MnIn2Cr2S6 [C2/m, no. 12], at 300 K / r²SCAN (remark: metallic, and in good metals electrons carry most of the heat; the lattice part leaves out scattering by electrons, so may be too high) / a-axis κph within one 100 nm crystallite 1.8 W/m-K / lattice thermal conductivity κL of an individual 100 nm crystallite along the b axis 1.5 W/m-K / κL along c in a single 100 nm grain 1.5 W/m-K